Relaxed structures from a DFT study of the Al vacancy at the Al core of the 30° Shockley partial in AlAs (F-43m)

They can include metastable forms and reference structures, such as a clean host or a free molecule. Learned potentials proposed many of the starting structures, and made any amorphous part.

The defect in the perfect supercell (Al287As288, charge -3), relaxed in r2SCAN:
575
Lattice="20.8685 -19.675 0 20.8685 19.675 0 0 0 16.0646" pbc="T T T"
As 27.834 -7.372 0.001
As 32.458 -0.832 0.001
Al 13.918 9.978 0.006
Al 16.099 13.065 0.005
Al 33.695 -6.611 1.898
Al 19.7 -16.401 2.005
As 19.706 -13.938 2.006
As 26.667 -13.931 2.004
Al 15.068 -13.119 2.005
Al 22.025 -13.116 2.005
As 15.069 -10.656 2.006
As 22.026 -10.656 2.006
As 28.992 -10.646 1.999
Al 10.43 -9.835 2.005
Al 17.388 -9.837 2.006
Al 24.351 -9.835 2.003
Al 31.324 -9.808 1.978
As 10.432 -7.374 2.005
As 17.389 -7.376 2.006
As 24.346 -7.376 2.008
As 31.321 -7.361 1.976
Al 12.75 -6.554 2.005
Al 19.711 -6.558 2.006
Al 26.678 -6.565 1.996
As 5.792 -4.096 2.005
As 12.751 -4.094 2.005
As 19.711 -4.098 2.005
As 26.677 -4.101 2.004
As 33.611 -4.122 1.976
Al 8.109 -3.273 2.005
Al 15.071 -3.272 2.005
Al 22.036 -3.281 2.004
Al 29.017 -3.303 1.976
Al 35.919 -3.31 1.977
As 1.153 -0.821 2.005
As 8.113 -0.815 2.006
As 15.071 -0.815 2.005
As 22.031 -0.82 2.004
As 28.989 -0.831 2.004
As 35.931 -0.832 1.999
Al 3.468 0.001 2.005
Al 10.432 0.012 2.005
Al 17.392 0.007 2.004
Al 24.356 -0.005 2.003
Al 31.312 -0.011 1.996
Al 38.242 -0.015 2
As 3.476 2.461 2.005
As 10.434 2.467 2.005
As 17.389 2.463 2.003
As 24.348 2.457 2.004
As 31.3 2.459 2.008
As 38.254 2.454 2.005
Al 5.795 3.288 2.005
Al 12.752 3.3 2.003
Al 19.708 3.285 2.004
Al 26.67 3.274 2.004
Al 33.619 3.272 2.003
As 19.706 5.741 2.002
As 26.664 5.737 2.005
As 33.618 5.739 2.006
As 12.751 5.75 1.999
Al 8.122 6.578 2
Al 15.072 6.58 2.005
Al 22.022 6.562 2.004
Al 28.982 6.557 2.005
As 15.065 9.02 1.994
As 22.023 9.02 2.003
As 28.981 9.02 2.005
Al 24.338 9.839 2.004
Al 17.372 9.851 2.006
As 17.385 12.303 1.993
As 24.342 12.299 2.003
Al 19.688 13.11 2.005
Al 26.656 13.119 2.004
As 19.697 15.574 1.999
Al 22.008 16.391 2.003
As 20.864 -17.217 4.013
Al 23.182 -16.395 4.013
As 16.227 -13.939 4.014
As 23.187 -13.935 4.013
Al 18.545 -13.119 4.014
Al 25.509 -13.11 4.012
As 11.59 -10.655 4.014
As 18.547 -10.657 4.014
As 25.51 -10.653 4.013
Al 13.909 -9.836 4.014
Al 20.869 -9.837 4.014
Al 27.839 -9.83 4.006
As 13.909 -7.375 4.013
As 20.867 -7.377 4.015
As 27.835 -7.373 4.01
Al 9.27 -6.554 4.013
Al 16.229 -6.555 4.013
Al 23.192 -6.56 4.014
Al 30.175 -6.57 3.983
As 9.272 -4.094 4.013
As 16.23 -4.096 4.013
As 23.192 -4.099 4.013
As 30.15 -4.104 4.007
As 37.088 -4.106 4.005
Al 4.627 -3.277 4.013
Al 11.59 -3.272 4.013
Al 18.553 -3.277 4.013
Al 25.522 -3.287 4.009
Al 32.483 -3.307 3.983
As 4.634 -0.817 4.013
As 11.592 -0.814 4.013
As 18.551 -0.819 4.012
As 25.51 -0.823 4.013
As 32.46 -0.832 4.01
As 39.41 -0.826 4.011
Al 6.951 0.008 4.014
Al 13.912 0.011 4.013
Al 20.873 0.001 4.012
Al 27.837 -0.012 4.009
Al 34.777 -0.018 4.006
Al 41.723 -0.006 4.012
As 6.956 2.465 4.013
As 13.911 2.466 4.012
As 20.869 2.459 4.012
As 27.825 2.454 4.013
As 34.776 2.453 4.013
Al 9.276 3.295 4.013
Al 16.232 3.287 4.014
Al 23.189 3.278 4.012
Al 30.145 3.275 4.014
Al 37.093 3.271 4.012
As 9.277 5.748 4.011
As 16.231 5.738 4.013
As 23.186 5.738 4.012
As 30.14 5.74 4.015
Al 11.6 6.581 4.009
Al 18.546 6.565 4.013
Al 25.504 6.558 4.013
Al 32.459 6.557 4.013
As 11.596 9.03 4.005
As 18.548 9.019 4.011
As 25.504 9.019 4.012
Al 20.86 9.839 4.013
Al 27.819 9.84 4.013
Al 13.924 9.853 4.004
As 13.901 12.304 4.004
As 20.869 12.298 4.012
As 27.822 12.3 4.012
Al 16.22 13.101 4.003
Al 23.179 13.116 4.014
As 23.181 15.577 4.012
Al 18.53 16.382 4.009
Al 19.701 -16.4 6.022
As 19.706 -13.937 6.022
As 26.667 -13.931 6.022
Al 15.067 -13.12 6.022
Al 22.026 -13.116 6.021
As 15.068 -10.657 6.022
As 22.028 -10.655 6.021
As 28.99 -10.649 6.021
Al 10.43 -9.835 6.021
Al 17.388 -9.838 6.022
Al 24.354 -9.835 6.021
As 10.431 -7.374 6.022
As 17.387 -7.377 6.022
As 24.352 -7.376 6.021
As 31.303 -7.371 6.021
Al 12.749 -6.554 6.021
Al 19.708 -6.558 6.022
Al 26.685 -6.563 6.021
Al 33.636 -6.57 6.021
As 5.793 -4.095 6.022
As 12.751 -4.095 6.021
As 19.71 -4.098 6.021
As 26.673 -4.101 6.021
As 33.614 -4.103 6.021
Al 8.11 -3.273 6.022
Al 15.071 -3.273 6.022
Al 22.035 -3.281 6.021
Al 29.006 -3.295 6.021
Al 35.934 -3.3 6.021
As 1.153 -0.821 6.021
As 8.114 -0.814 6.022
As 15.071 -0.816 6.021
As 22.03 -0.82 6.021
As 28.987 -0.827 6.021
As 35.933 -0.829 6.021
Al 3.469 0.002 6.022
Al 10.432 0.011 6.021
Al 17.393 0.003 6.021
Al 24.354 -0.004 6.021
Al 31.312 -0.018 6.021
Al 38.247 -0.013 6.022
As 3.476 2.462 6.021
As 10.434 2.467 6.022
As 17.392 2.458 6.021
As 24.347 2.458 6.021
As 31.301 2.452 6.021
As 38.254 2.454 6.022
Al 5.795 3.287 6.022
Al 12.754 3.295 6.021
Al 19.71 3.282 6.021
Al 26.668 3.274 6.021
Al 33.619 3.27 6.021
As 12.753 5.747 6.021
As 19.709 5.738 6.021
As 26.664 5.737 6.021
As 33.618 5.736 6.021
Al 8.122 6.573 6.022
Al 15.075 6.57 6.021
Al 22.025 6.56 6.021
Al 28.981 6.559 6.021
As 15.07 9.02 6.021
As 22.028 9.018 6.021
As 28.98 9.021 6.021
Al 10.451 9.849 6.021
Al 17.386 9.841 6.02
Al 24.341 9.838 6.021
As 17.387 12.297 6.021
As 24.348 12.298 6.021
Al 19.698 13.111 6.021
Al 26.66 13.12 6.021
As 19.701 15.574 6.021
Al 22.013 16.391 6.021
As 20.864 -17.217 8.03
Al 23.182 -16.395 8.03
As 16.227 -13.939 8.03
As 23.187 -13.935 8.03
Al 18.545 -13.119 8.03
Al 25.509 -13.11 8.031
As 11.59 -10.655 8.029
As 18.547 -10.657 8.03
As 25.51 -10.653 8.03
Al 13.909 -9.836 8.03
Al 20.869 -9.837 8.029
Al 27.839 -9.83 8.037
As 13.909 -7.375 8.03
As 20.867 -7.377 8.028
As 27.835 -7.373 8.032
Al 9.27 -6.554 8.03
Al 16.229 -6.555 8.03
Al 23.192 -6.56 8.029
As 9.272 -4.094 8.03
As 16.23 -4.096 8.03
As 23.192 -4.099 8.029
As 30.15 -4.104 8.034
As 37.088 -4.106 8.037
Al 4.627 -3.277 8.03
Al 11.59 -3.272 8.03
Al 18.552 -3.277 8.03
Al 25.522 -3.287 8.033
As 4.634 -0.817 8.03
As 11.592 -0.814 8.03
As 18.551 -0.819 8.031
As 25.51 -0.823 8.029
As 32.46 -0.832 8.032
As 39.41 -0.826 8.032
Al 6.951 0.008 8.03
Al 13.912 0.011 8.03
Al 20.873 0.001 8.03
Al 27.837 -0.012 8.033
Al 34.777 -0.018 8.037
Al 41.723 -0.006 8.031
As 6.956 2.465 8.03
As 13.911 2.466 8.031
As 20.869 2.459 8.03
As 27.825 2.454 8.029
As 34.776 2.453 8.03
Al 9.276 3.295 8.031
Al 16.232 3.287 8.028
Al 23.189 3.278 8.03
Al 30.145 3.275 8.029
Al 37.093 3.271 8.031
As 9.277 5.748 8.032
As 16.231 5.738 8.03
As 23.186 5.738 8.03
As 30.14 5.74 8.028
Al 11.6 6.581 8.034
Al 18.546 6.565 8.029
Al 25.504 6.558 8.03
Al 32.459 6.557 8.029
As 11.596 9.03 8.037
As 18.548 9.019 8.03
As 25.504 9.019 8.03
Al 20.86 9.839 8.029
Al 27.819 9.84 8.03
Al 13.924 9.853 8.039
As 13.901 12.304 8.038
As 20.869 12.298 8.029
As 27.822 12.3 8.031
Al 16.22 13.101 8.038
Al 23.179 13.116 8.028
As 23.181 15.577 8.031
Al 18.53 16.382 8.034
Al 30.175 -6.57 8.058
Al 32.483 -3.306 8.058
Al 19.7 -16.401 10.039
As 19.706 -13.938 10.038
As 26.667 -13.931 10.039
Al 15.068 -13.119 10.038
Al 22.025 -13.116 10.038
As 15.069 -10.656 10.037
As 22.026 -10.656 10.037
As 28.993 -10.646 10.044
Al 10.43 -9.835 10.038
Al 17.388 -9.837 10.038
Al 24.351 -9.835 10.04
As 10.431 -7.374 10.038
As 17.389 -7.376 10.037
As 24.346 -7.376 10.035
Al 12.75 -6.554 10.038
Al 19.711 -6.558 10.038
Al 26.679 -6.565 10.047
As 5.792 -4.096 10.038
As 12.751 -4.094 10.038
As 19.711 -4.098 10.038
As 26.677 -4.101 10.038
Al 8.109 -3.273 10.038
Al 15.071 -3.272 10.038
Al 22.036 -3.281 10.038
As 1.153 -0.821 10.038
As 8.113 -0.815 10.038
As 15.071 -0.815 10.038
As 22.031 -0.82 10.038
As 28.989 -0.831 10.038
As 35.931 -0.833 10.044
Al 3.468 0.001 10.038
Al 10.432 0.012 10.038
Al 17.391 0.007 10.039
Al 24.356 -0.005 10.04
Al 31.312 -0.011 10.047
Al 38.242 -0.015 10.043
As 3.476 2.461 10.038
As 10.434 2.467 10.039
As 17.389 2.463 10.04
As 24.348 2.457 10.038
As 31.3 2.459 10.034
As 38.253 2.454 10.039
Al 5.795 3.288 10.039
Al 12.752 3.3 10.039
Al 19.708 3.285 10.038
Al 26.67 3.274 10.038
Al 33.619 3.272 10.039
As 19.706 5.741 10.039
As 26.664 5.737 10.038
As 33.618 5.739 10.037
As 12.751 5.75 10.044
Al 8.122 6.578 10.044
Al 15.072 6.58 10.037
Al 22.022 6.562 10.038
Al 28.982 6.557 10.037
As 15.065 9.02 10.048
As 22.023 9.02 10.04
As 28.981 9.02 10.038
Al 24.338 9.839 10.038
Al 17.372 9.851 10.035
As 17.386 12.303 10.048
As 24.342 12.299 10.04
Al 19.688 13.11 10.037
Al 26.656 13.119 10.039
As 19.698 15.574 10.043
Al 22.008 16.391 10.039
Al 31.324 -9.808 10.065
As 31.32 -7.361 10.066
Al 33.695 -6.611 10.142
As 33.611 -4.122 10.066
Al 29.017 -3.303 10.066
Al 35.919 -3.311 10.064
As 20.863 -17.219 12.046
Al 23.18 -16.396 12.046
As 16.228 -13.936 12.046
As 23.185 -13.937 12.046
Al 18.546 -13.118 12.046
Al 25.506 -13.11 12.048
As 11.591 -10.655 12.045
As 18.547 -10.656 12.046
As 25.507 -10.655 12.046
Al 13.909 -9.836 12.046
Al 20.869 -9.837 12.046
As 13.91 -7.375 12.046
As 20.868 -7.377 12.045
As 27.834 -7.372 12.041
Al 9.27 -6.554 12.046
Al 16.23 -6.555 12.046
Al 23.194 -6.561 12.046
As 9.272 -4.094 12.046
As 16.231 -4.096 12.046
As 23.193 -4.1 12.045
Al 4.625 -3.278 12.046
Al 11.59 -3.271 12.046
Al 18.553 -3.277 12.046
Al 25.524 -3.29 12.05
As 4.633 -0.818 12.046
As 11.592 -0.813 12.046
As 18.551 -0.818 12.046
As 25.512 -0.824 12.046
As 32.458 -0.832 12.041
As 39.409 -0.83 12.048
Al 6.95 0.008 12.046
Al 13.911 0.013 12.046
Al 20.873 0.001 12.046
Al 27.841 -0.013 12.05
Al 41.718 -0.009 12.046
As 6.956 2.465 12.046
As 13.911 2.468 12.047
As 20.869 2.46 12.046
As 27.827 2.455 12.045
As 34.778 2.457 12.045
Al 9.275 3.299 12.047
Al 16.229 3.297 12.047
Al 23.189 3.279 12.046
Al 30.147 3.274 12.046
Al 37.092 3.273 12.048
As 9.281 5.75 12.048
As 16.225 5.748 12.05
As 23.185 5.739 12.046
As 30.141 5.739 12.045
Al 18.539 6.575 12.046
Al 25.503 6.558 12.046
Al 32.46 6.557 12.046
As 18.537 9.026 12.048
As 25.503 9.019 12.046
Al 20.849 9.842 12.046
Al 27.819 9.839 12.046
Al 13.917 9.978 12.037
As 20.857 12.3 12.05
As 27.821 12.3 12.046
Al 16.099 13.065 12.036
Al 23.168 13.115 12.047
As 23.179 15.576 12.047
Al 27.835 -9.824 12.059
As 30.174 -4.121 12.052
As 37.072 -4.122 12.067
Al 34.77 -0.016 12.058
Al 11.598 6.613 12.051
As 11.606 9.05 12.067
Al 18.499 16.373 12.051
Al 30.203 -6.609 12.156
Al 32.529 -3.32 12.156
As 13.807 12.371 12.226
Al 19.702 -16.398 14.054
As 19.707 -13.935 14.054
As 26.663 -13.937 14.054
Al 15.068 -13.118 14.054
Al 22.026 -13.115 14.054
As 15.069 -10.655 14.054
As 22.026 -10.656 14.054
As 28.995 -10.655 14.054
Al 10.431 -9.835 14.054
Al 17.389 -9.837 14.054
Al 24.351 -9.835 14.054
Al 31.296 -9.698 14.053
As 10.432 -7.374 14.054
As 17.389 -7.376 14.054
As 24.348 -7.377 14.053
As 31.504 -7.305 14.053
Al 12.75 -6.553 14.054
Al 19.711 -6.558 14.054
Al 26.685 -6.571 14.053
As 33.619 -4.315 14.053
As 5.792 -4.096 14.054
As 12.751 -4.094 14.054
As 19.711 -4.098 14.054
As 26.679 -4.105 14.053
Al 8.109 -3.273 14.054
Al 15.071 -3.272 14.054
Al 22.037 -3.282 14.053
Al 29.025 -3.308 14.053
Al 35.805 -3.32 14.053
As 1.151 -0.824 14.054
As 8.113 -0.815 14.054
As 15.071 -0.815 14.054
As 22.031 -0.821 14.053
As 28.994 -0.832 14.053
As 35.941 -0.832 14.054
Al 3.465 -0.001 14.054
Al 10.432 0.014 14.054
Al 17.392 0.008 14.054
Al 24.357 -0.006 14.053
Al 31.321 -0.015 14.053
Al 38.238 -0.01 14.054
As 3.473 2.458 14.054
As 10.434 2.468 14.054
As 17.389 2.463 14.053
As 24.349 2.457 14.053
As 31.301 2.457 14.053
As 38.257 2.459 14.054
Al 5.791 3.285 14.054
Al 12.752 3.307 14.054
Al 19.708 3.288 14.053
Al 26.67 3.274 14.053
Al 33.62 3.273 14.053
As 19.704 5.743 14.053
As 26.664 5.737 14.053
As 33.619 5.74 14.054
As 12.752 5.755 14.054
Al 8.116 6.579 14.054
Al 15.064 6.611 14.053
Al 22.02 6.563 14.053
Al 28.983 6.558 14.054
As 15.044 9.049 14.053
As 22.021 9.021 14.053
As 28.981 9.02 14.054
Al 24.335 9.839 14.053
Al 17.351 9.865 14.053
As 17.352 12.312 14.053
As 24.341 12.299 14.053
Al 19.656 13.107 14.053
Al 26.656 13.119 14.054
As 19.693 15.571 14.053
Al 22.001 16.388 14.054
Al 30.203 -6.609 15.95
Al 32.529 -3.32 15.95
As 13.807 12.371 15.878
Al 27.834 -9.824 16.049
As 37.072 -4.122 16.039
Al 34.77 -0.015 16.049
As 11.606 9.05 16.04
As 20.863 -17.219 16.062
Al 23.18 -16.396 16.061
As 16.228 -13.936 16.062
As 23.185 -13.937 16.062
Al 18.546 -13.118 16.062
Al 25.506 -13.11 16.06
As 11.591 -10.655 16.062
As 18.547 -10.656 16.063
As 25.507 -10.655 16.062
Al 13.909 -9.836 16.062
Al 20.869 -9.837 16.062
As 13.91 -7.375 16.062
As 20.868 -7.377 16.062
Al 9.27 -6.554 16.062
Al 16.23 -6.555 16.062
Al 23.194 -6.561 16.061
As 9.272 -4.094 16.062
As 16.231 -4.096 16.062
As 23.193 -4.1 16.062
As 30.174 -4.121 16.054
Al 4.625 -3.278 16.061
Al 11.59 -3.271 16.062
Al 18.553 -3.277 16.062
Al 25.524 -3.29 16.057
As 4.633 -0.818 16.062
As 11.592 -0.813 16.061
As 18.551 -0.818 16.061
As 25.512 -0.824 16.061
As 39.409 -0.83 16.06
Al 6.95 0.008 16.062
Al 13.911 0.013 16.061
Al 20.873 0.001 16.061
Al 27.841 -0.013 16.057
Al 41.718 -0.009 16.061
As 6.956 2.465 16.062
As 13.911 2.468 16.06
As 20.869 2.46 16.061
As 27.827 2.455 16.061
As 34.778 2.457 16.062
Al 9.275 3.299 16.061
Al 16.229 3.297 16.06
Al 23.189 3.279 16.061
Al 30.147 3.274 16.061
Al 37.092 3.273 16.06
As 16.225 5.748 16.057
As 23.185 5.739 16.061
As 30.141 5.739 16.062
As 9.281 5.75 16.06
Al 11.598 6.613 16.056
Al 18.539 6.575 16.061
Al 25.503 6.558 16.061
Al 32.46 6.557 16.062
As 18.537 9.026 16.057
As 25.503 9.019 16.061
Al 20.849 9.842 16.061
Al 27.819 9.839 16.061
As 20.857 12.3 16.056
As 27.821 12.3 16.061
Al 23.168 13.115 16.06
As 23.179 15.576 16.06
Al 18.499 16.373 16.056
